Computed values

compound & space group & system & theory & remark & result & experiment \\
\hline
In$_2$NSb & R3m & - & PET-MAD-S 1.6 (machine-learned potential) & without LO-TO splitting & highest Γ-point phonon frequency 554 cm⁻¹ & - \\
AlB2-type MnB2 & P6/mmm & -0.75% uniaxial strain along [1-100] & MS2 & - & net spin moment 0.00 μB/atom & unstrained MnB2 (AlB2 type, P6/mmm): saturation moment per atom 0.0833 μB (bulk magnetic measurements) \\
PbSSeSn & R3m & at 2 GPa & r²SCAN & without LO-TO splitting & highest Γ-point phonon frequency 236 cm⁻¹ & - \\
AlAsGa$_2$Sb$_2$ & Imm2 & - & HSE06 & - & calculated energy gap 0.89 eV & - \\
Cu$_4$NiRh$_2$ & I4/mmm & on the lattice of Rh2NiZn4 & GGA-PBEsol & - & D(E) averaged from about 0.2 eV below to about 0.2 eV above E$_F$ 1.214 states/eV per atom; spin polarisation of the electronic states near the Fermi level -26.49 %; largest atomic spin magnetic moment 0.557 μB & - \\
Be$_2$N$_3$P & Cmc2$_1$ & at 2.5 GPa & GGA-PBEsol & - & frequency of the lowest Γ-point optical mode (negative values denote imaginary frequencies) 315.6 cm⁻¹; relative permittivity ε$_r$ (electronic contribution, averaged over directions) 4.670; orientationally averaged refractive index in the long-wavelength limit 2.161 & - \\
AuI$_2$Rb$_3$ & Immm & - & GGA-PBEsol & without LO-TO splitting & highest Γ-point phonon frequency 85 cm⁻¹ & - \\
AsIn$_6$P$_3$Sb$_2$ & P3m1 & - & SG4 & - & bulk modulus 55 GPa & - \\
CN$_2$NbTi$_2$ & Imm2 & - & PET-OMAD-S (machine-learned potential) & - & formation energy per atom -1.47 eV atom⁻¹ & - \\
BIn$_2$NP$_2$ & Cm & -2.25% uniaxial strain along [001] & HISS & - & volume 16.5 Å³ per atom & - \\
CsPO3 & Immm & - & GGA-PBEsol & - & calculated energy gap 4.86 eV & - \\
PtRu$_3$ & Pm$\bar{3}$m & - & AM05+SOC & - & D(E) averaged from about 0.2 eV below to about 0.2 eV above E$_F$ 0.992 states/eV per atom; Fermi velocity averaged over the Fermi surface 5.968 10⁵ m/s & - \\
GeNi$_2$Zn$_2$ & P$\bar{3}$m1 & - & LDA & doubtful: the average over energy may be far from the value at the Fermi level itself, and can even change the other way & D(E) averaged from about 0.2 eV below to about 0.2 eV above E$_F$ 0.439 states/eV per atom & - \\
MgCd2ZnS4 & P-42m & - & GGA-PBEsol & - & harmonic mean of the directional hole effective masses 0.400 m_0; G$_{Hill}$ 20.83 GPa; isotropic Young's modulus in the Voigt–Reuss–Hill (VRH) scheme 56.43 GPa; highest Γ-point phonon frequency of the simulation cell 342.4 cm⁻¹; ΔE$_{mix}$ vs. P$\bar{4}$3m Mg$_3$ZnS$_4$ and P$\bar{4}$3m Cd$_3$ZnS$_4$ -0.166 meV/atom; Poisson's ratio (Hill) 0.354 & - \\
H$_4$La$_2$Te & R$\bar{3}$m & - & mBEEF & - & harmonic mean of the directional hole effective masses 0.810 m_0 & - \\
Ta$_2$V$_3$ & Fmmm & at 12 GPa & GAM & - & D(E) averaged from about 0.2 eV below to about 0.2 eV above E$_F$ 1.425 states/eV per atom & - \\
CuKNa$_2$O$_2$ & I4/mmm & - & GGA-PBEsol & - & volume 16.2 Å³ per atom & - \\
ordered Na$_{0.4}$K$_{0.6}$Br & C2/m & - & GGA-PBEsol & - & frequency of the lowest Γ-point optical mode (negative values denote imaginary frequencies) 42.59 cm⁻¹; relative permittivity ε$_r$ (electronic contribution, averaged over directions) 2.749; orientationally averaged refractive index in the long-wavelength limit 1.658 & - \\
PbSn$_5$Te$_6$ & C2/m & - & r²SCAN & doubtful: the gap is so narrow that the bands may be inverted & harmonic mean of the directional hole effective masses 0.038 m_0 & - \\
AlIrMnTa & F$\bar{4}$3m & +1.5% uniaxial strain along [111] & optPBE-vdW & - & strain energy 2.940 meV/atom; longitudinal stress in uniaxial tension (+) or compression (−) 4.366 GPa & - \\
NaNiO$_2$ & P2$_1$/c & - & r²SCAN & - & unit-cell edge length a 5.418 Å; unit-cell parameter b 3.003 Å; c 5.004 Å; ρ$_{calc}$ 4.835 g/cm3; average nearest-neighbour interatomic distance 1.992 Å; conventional unit cell angle β 106.4 degrees & NaNiO2 (monoclinic low-temperature form, C2/m): density 4.72 g/cm³ \\
ordered Cd$_{0.25}$Zn$_{0.75}$Se$_{0.75}$Te$_{0.25}$ & P3m1 & +0.75% uniaxial strain along [11-20] & HSE06 & - & calculated direct gap E$_g$,dir 0.703 eV; strain energy 0.276 meV/atom; longitudinal stress in uniaxial tension (+) or compression (−) 0.450 GPa & - \\
Pt3Cd & P4/mmm & - & rev-vdW-DF2 & - & D(E) averaged from about 0.2 eV below to about 0.2 eV above E$_F$ 1.153 states/eV per atom; Fermi velocity averaged over the Fermi surface 3.434 10⁵ m/s & - \\
AlMg$_2$NaS$_4$ & I$\bar{4}$2m & - & r²SCAN & - & total (electronic + ionic) dielectric constant 6.3 & - \\